First-principles data

We ran r²SCAN on Ca2CoGa4Ge2 (space group I4/mmm) and found that its calculated density is 5.49 g/cm^3, its energy above the convex hull of competing phases is 36 meV atom⁻¹, its cohesive energy is 3.56 eV per atom and its Fermi-level density of states is 0.23 per eV per atom.
We ran r²SCAN on FeGa6Ge2 (space group P-62m) and found that its calculated density is 6.85 g/cm^3, its energy above the convex hull of competing phases is 183 meV atom⁻¹, its cohesive energy is 3.14 eV per atom and its Fermi-level density of states is 0.26 per eV per atom.
When Sc5S7 (space group C2/m) is calculated with r²SCAN, the calculated density is 3.22 g/cm^3, the energy above the convex hull of competing phases is 51 meV atom⁻¹, the cohesive energy is 5.56 eV per atom and the Fermi-level density of states is 0.17 per eV per atom.
We ran r²SCAN on La3Ga5TaO14 (space group P321) and found that its calculated density is 6.31 g/cm^3, its energy above the convex hull of competing phases is 73 meV atom⁻¹, its cohesive energy is 5.92 eV per atom and its Fermi-level density of states is 0.14 per eV per atom.
When inverse Heusler Fe2CoGe is calculated with r²SCAN, the calculated density is 8.76 g/cm^3, the energy above the convex hull of competing phases is 47 meV atom⁻¹, the cohesive energy is 4.58 eV per atom and the Fermi-level density of states is 0.67 per eV per atom.
When Nb3Au2 (space group I4/mmm) is calculated with r²SCAN, the calculated density is 12.63 g/cm^3, the energy above the convex hull of competing phases is -33 meV atom⁻¹, the cohesive energy is 5.42 eV per atom and the Fermi-level density of states is 0.68 per eV per atom.
We ran r²SCAN on CaGa2Ge2 (space group P-3m1) and found that its calculated density is 4.99 g/cm^3, its energy above the convex hull of competing phases is 35 meV atom⁻¹, its cohesive energy is 3.48 eV per atom and its Fermi-level density of states is 0.15 per eV per atom.
We ran r²SCAN on BaSr2AlO4F (space group I4/mcm) and found that its calculated density is 5.26 g/cm^3, its energy above the convex hull of competing phases is -11 meV atom⁻¹ and its cohesive energy is 5.75 eV per atom.
When Li2Cd2O3 (space group R-3m) is calculated with r²SCAN, the calculated density is 6.21 g/cm^3, the energy above the convex hull of competing phases is 0 meV atom⁻¹ and the cohesive energy is 3.54 eV per atom.
We ran r²SCAN on MnNi3 (space group I4/mmm) and found that its calculated density is 8.56 g/cm^3, its energy above the convex hull of competing phases is 29 meV atom⁻¹, its cohesive energy is 4.47 eV per atom and its Fermi-level density of states is 0.62 per eV per atom.
When CsBeAsO4 (space group Pna21) is calculated with r²SCAN, the calculated density is 4.34 g/cm^3, the energy above the convex hull of competing phases is -50 meV atom⁻¹ and the cohesive energy is 4.77 eV per atom.
We ran r²SCAN on gamma-Nb4N3 (space group I4/mmm) and found that its calculated density is 8.25 g/cm^3, its energy above the convex hull of competing phases is 80 meV atom⁻¹, its cohesive energy is 6.86 eV per atom and its Fermi-level density of states is 0.35 per eV per atom. When NbN0.75 (alloy, tetragonal, I4/mmm) is measured, the density is 8.32 g/cm³ (300 K, 42.9 at.% N).